Computed values

HSE06-D3(BJ)//r2SCAN+rVV10 with a ωB97M-V cluster correction run on H-Ge(111) surface with each top Ge atom singly terminated, etch step (*Ge)SiBr3 → *GeBr + SiBr2(g) (SiBr2 leaving), 1.25 nm² slab model (remark: not checked against measurements) finished: energy of reaction to the adsorbed products, before desorption = 1.49 eV
optB88-vdW//rev-vdW-DF2 run on *HCHO → *CH2 + *O on CO*-precovered Rh(111), 9.9 CO* nm⁻², lateral cell area: 1.01 nm² (remark: not checked against measurements) finished: reaction energy with each species adsorbed separately = 0.38 eV
optB88-vdW//rev-vdW-DF2 run on CH2CH(CH)O + O → CHCH(CH)O + OH reaction with all species adsorbed on Ir(100) (remark: not checked against measurements) finished: reaction energy with each species adsorbed separately = -0.01 eV
r2SCAN+rVV10//rev-vdW-DF2 run on bimolecular surface reaction of MoF6 and BH2 adsorbates to MoF5 and BH2F adsorbates on the (111) face of molybdenum (remark: this method puts whole depositions too far uphill) finished: reaction energy with each species adsorbed separately = -1.81 eV
HSE06-D3(BJ)//r2SCAN+rVV10 run on Si(100)-(2×1):Br with one Br on each dimer atom, etch step (*Si)2SiBr2 + H(g) → (*Si)SiHBr2 + *Si• (H• breaking the Si-Si back bond; once the site has reacted with 1 Br2), A = 1.18 nm² per surface cell (remark: not checked against measurements; includes the strain of a crowded layer; one ligand starts as a bridge to another atom; other bonds change too) finished: best-site reaction energy, ΔE_r, with the separated reactants as the zero of energy = -2.18 eV
r2SCAN+rVV10 run on amorphous SiO2 with 4.1 OH per nm², reaction O-H* + O-Al(acac)2* → (O)2Al(acac)* + Hacac (later ligand exchange; following O-H* + Al(acac)3 → O-Al(acac)2* + Hacac; the grafted Al is bonded to one O of the surface), 1.45 nm² cell (remark: not checked against measurements; one patch of a glass that a learned potential made) finished: reaction energy to the separated products, at the best site found = 1.67 eV
rev-vdW-DF2 run on the reaction HfHCpN* → HfH(Cp)* + N* on Hf/N-terminated HfN(100) (remark: this method puts whole depositions too far uphill) finished: reaction energy with each species adsorbed separately = 2.53 eV
rev-vdW-DF2 run on CHNH2(ads) → CNH2(ads) + H(ads) on tetragonal MoSi2(110) (Mo/Si termination) (remark: not checked against measurements) finished: reaction energy with each species adsorbed separately = -0.29 eV
r2SCAN+rVV10//rev-vdW-DF2 run on the reaction SiH3N(C(CH3)(NCH3))(CH3)* → Me-amd* + SiH3* on Co/Si-terminated CoSi2(110), Me-amd: N,N'-dimethylacetamidinate (remark: not checked against measurements) finished: reaction energy with each species adsorbed separately = -1.79 eV
rev-vdW-DF2 run on decomposition of surface-bound SiHCl3 to surface-bound SiCl3 and H on Si-terminated ZrSi2(021) (c < a < b) (remark: not checked against measurements) finished: reaction energy with each species adsorbed separately = -1.28 eV